We ran HISS on H interstitial in an amorphous In-Ga mixed oxide (In:Ga = 1:2 by moles of metal) (remark: a learned potential made the glass; leaves out levels buried in the valence band) and found that its standard deviation among sites of the filled Kohn-Sham level of hydrogen, charge state -1 is 0.21 eV. When the etch step (*Si)SiCl3 + HCl(g) → *SiH + SiCl4(g) (HCl breaking the last Si-Si back bond; once the site has reacted with 2 HCl) on (100)-(2×1) Si0.5Ge0.5 with one Cl on each dimer atom (simulation cell with a 1.22 nm² cross-section parallel to the surface) is calculated with transition-state theory on HSE06-D3(BJ)//r2SCAN+rVV10 (remark: r2SCAN+rVV10 missed its lab check on barriers; a higher saddle may lie on the way; a lower path may exist; includes the strain of a crowded layer; one random arrangement of the alloy), the log10 of the reaction rate per free site (s⁻¹) from the gas at 1 Torr and 25 °C is -26.8, the log10 of the reaction rate per free site (s⁻¹) from the gas at 1 Torr and 250 °C is -14.1, the log10 of the reaction rate per free site (s⁻¹) from the gas at 1 Torr and 600 °C is -7.1, the log10 of the rate constant (s⁻¹) from the adsorbed state at 25 °C is -20.6 and the log10 of the rate constant (s⁻¹) from the adsorbed state at 250 °C is -6.9. We ran r2SCAN+rVV10 on a shorted capacitor of tetragonal (P4mm) BaTiO3 (001) between Cr(001) electrodes (16 cation planes thick, ending in TiO2 below and BaO above, bcc Cr strained to fit the film, single domain, polarized away from the top interface, reached by spontaneous reversal from the opposite polarity, planes counted from the interface that the polarization points away from) (remark: not checked against measurements) and found that its out-of-plane polar cation–anion displacement in cation layer 7 is 0.14 Å, its out-of-plane polar cation–anion displacement in cation layer 8 is 0.15 Å, its out-of-plane polar cation–anion displacement in cation layer 9 is 0.13 Å, its out-of-plane polar cation–anion displacement in cation layer 10 is 0.14 Å, its out-of-plane polar cation–anion displacement in cation layer 11 is 0.12 Å and its out-of-plane polar cation–anion displacement in cation layer 12 is 0.13 Å. When Sc at the In position (ScIn) in bixbyite In2O3 (RTA solution at 300 K, 1×10²⁰ uncharged defects per cm³ on C2 indium positions) is calculated with HSE06 (partly with r2SCAN force constants) + T-matrix and Boltzmann transport (remark: the same calculation in r2SCAN missed its lab check), the frequency below which phonons contribute 50% of κ_L is 1.5 THz and the phonon MFP at 50% thermal conductivity accumulation is 120 nm. We ran PBEsol ΔSCF on r2SCAN geometries on an Al atom (bonded to 8 Ti at 2.69 to 2.86 Å and 1 Hf at 3.00 Å; in the electrode's outer plane) in a stack of monoclinic-phase HfO2(001) capacitor with Ti3AlC(001) electrodes (remark: atoms' shifts narrowly missed their lab check; one small model of the interface; the stack's own moments are left out; the frozen core made Al's shifts 12% off in test molecules) and found that its ΔE_B(Al 2p) relative to the mean line inside the electrode is -0.46 eV, its initial-state contribution to the Al 2p core-level shift relative to the mean line inside the electrode is -0.36 eV and its final-state relaxation contribution to the Al 2p binding-energy shift with respect to the average line inside the electrode is -0.10 eV. We ran r2SCAN+rVV10 on coherently strained V on Au(111) (2-layer film) and found that its electronic work function (EWF) is 3.78 eV, its d_min between first-ML atoms and substrate Au is 2.76 Å, its net atomic charge from Bader analysis, per first-layer atom is 0.45 e, its abs(μ_spin) per atom (Hirshfeld, top layer) is 2.00 μ_B and its surface d-band center vs. E_F, top layer is 0.98 eV. We ran DFT-HSE06 on Br at the O position (BrO) in monoclinic HfO2 (oxygen site having 3 hafnium neighbours, mean distance 2.08 Å, excess of spin-up over spin-down worth 1 μB at charge +4 and 0 μB at charge +3) (remark: it has rearranged away from the named sites; one charge is never the lowest (negative U)) and found that its ΔQ in the one-dimensional configuration coordinate diagram (+4/+3) is 3.58 amu^½ Å and its peak atomic displacement for the +4/+3 charge-state pair is 0.19 Å. We ran ωB97M-V//r2SCAN+rVV10 on H2O adsorbed on amorphous Si3N4 with 4.3 NH2 and 4.3 NH per nm² (coverage 0.86 per nm², intact) (remark: not checked against measurements; one small patch, and a learned potential made the glass; the surface is metastable, as it has a lower form) and found that its ΔE_ads (negative means binding) is -0.70 eV.